Simulation summary

Crystal & Space group & Theory & Remark & Result \\
\hline
MgCo$_{2}$V$_{2}$O$_{8}$ (magnesium cobalt vanadium oxide) & #6 & r2SCAN+U & - & net magnetic moment 0.46 μB/atom \\
intermetallic Mg$_{2}$Pt$_{4}$Cu$_{3}$ & #12 & r²SCAN & - & electrons per atom (filled shells, Pt 5d) 9.3; band centre from the Fermi level (filled shells, Pt 5d) -3.21 eV; electrons per atom (filled shells, Cu 3d) 9.8; band centre from the Fermi level (filled shells, Cu 3d) -2.60 eV \\
CsLaCuCl$_{5}$ (cesium lanthanum copper chloride) & #15 & r2SCAN+rVV10 & - & distance to the next valence band 0.00 eV \\
intermetallic Sr$_{8}$Ga$_{2}$Sn & #12 & r²SCAN & metallic, and in good metals electrons carry most of the heat & bulk over shear modulus 1.68; longitudinal sound speed 3.10 km/s; transverse sound speed 1.79 km/s; mean sound speed 1.98 km/s; Debye temperature 174 K; minimum lattice thermal conductivity 0.32 W/(m K) \\
VPt$_{6}$Sb (vanadium platinum antimonide) & #123 & r²SCAN & - & sizes of spin moments (with spin-orbit coupling, V) 1.75 μB; net spin moment (with spin-orbit coupling) 2.02 μB per formula unit \\
Mg8Ag2Au & C2/m & r²SCAN & - & states at the Fermi level per eV per atom of its element (Ag 4d) 0.021; states at the Fermi level per eV per atom of its element (Au 5d) 0.035 \\
ScCoAs (scandium cobalt arsenide) & #62 & r²SCAN & - & electrons per atom (filled shells, Sc 3d) 2.0; band centre from the Fermi level (filled shells, Sc 3d) -2.55 eV; electrons per atom (filled shells, Co 3d) 7.9; band centre from the Fermi level (filled shells, Co 3d) -2.00 eV; electrons per atom (filled shells, As 4s) 1.5; band centre from the Fermi level (filled shells, As 4s) -12.28 eV \\
CaY2PtO6 & P21/c & r²SCAN & - & electron mass (along b) 1.5 m_e; electron mass (along a) 3.1 m_e; electron mass (normal to the ab plane) 16 m_e \\
Cs$_{5}$P$_{2}$Br$_{2}$ & #64 & HSE06 & - & theoretical least direct gap 0.75 eV \\
CsRb3Hg2Pb2 & Pm & r²SCAN & - & hole mass (at 10° from [10−1]) 0.73 m_e; hole mass (along b) 1.6 m_e; hole mass (at 12° from [101]) 3.2 m_e \\
MnBr$_{2}$·4H$_{2}$O & #14 & HSE06 & - & theoretical least direct gap 5.00 eV \\
Sn6P2Se3S & C2/m & r2SCAN+rVV10 & - & permittivity at 633 nm (ε1) 19; permittivity at 633 nm (ε2) 41 \\